Simulation summary

[dielectric-dependent PBE0] amorphous Lu0.8Hf0.2O1.6 on Ge (remark: a learned potential made the glass; this method failed its lab check): calculated insulator bandgap E_g = 5.814 eV
[dielectric-dependent PBE0] film of a-Zr0.8Mg0.2O1.8 on GaN (remark: a learned potential made the glass): calculated insulator bandgap E_g = 5.876 eV
[dielectric-dependent PBE0] film of a-Ta0.6Mg0.4O1.9 on 4H-SiC (remark: a learned potential made the glass): calculated insulator bandgap E_g = 6.275 eV
[dielectric-dependent PBE0] amorphous Mg0.6Be0.4O1 on GaN (remark: a learned potential made the glass): calculated insulator bandgap E_g = 6.615 eV
[dielectric-dependent PBE0] film of a-Zr0.9Hf0.1O2 on 4H-SiC (remark: a learned potential made the glass): calculated insulator bandgap E_g = 5.576 eV
[dielectric-dependent PBE0] film of a-Ti0.9Hf0.1O1.45N0.36 on 4H-SiC (remark: a learned potential made the glass): calculated insulator bandgap E_g = 3.439 eV
[dielectric-dependent PBE0] film of a-SrZrO3 on GaN (remark: a learned potential made the glass): calculated insulator bandgap E_g = 5.605 eV
[dielectric-dependent PBE0] film of a-Ho0.6Dy0.4O1.5 on GaN (remark: a learned potential made the glass; 4f levels left out): calculated insulator bandgap E_g = 5.370 eV
[dielectric-dependent PBE0] amorphous TiO2 on GaSb (remark: a learned potential made the glass; this method failed its lab check): calculated insulator bandgap E_g = 4.660 eV
[dielectric-dependent PBE0] film of a-NbTaO5 on InP (remark: a learned potential made the glass; this method failed its lab check): calculated insulator bandgap E_g = 5.088 eV
[dielectric-dependent PBE0] film of a-Si0.9Hf0.1O1.45N0.36 on 4H-SiC (remark: a learned potential made the glass): calculated insulator bandgap E_g = 7.585 eV
[dielectric-dependent PBE0] film of a-Al0.5Sn0.5O1.5N0.17 on 4H-SiC (remark: a learned potential made the glass): calculated insulator bandgap E_g = 3.763 eV